interstitial N at the (011) twin boundary in C54 TiSi2, 3.53 solute atoms per nm², with a the shortest axis and c the longest
functional: r²SCAN
minimum N–Si separation: 1.73 Å
minimum N–Ti separation: 1.95 Å
Bader charge on the nitrogen solute: -2.19 e
change in grain boundary normal expansion with respect to the clean boundary: 0.18 Å